When Ag2GaS3 in Cc is calculated with r2SCAN, the volume is 21.9 Å³ per atom.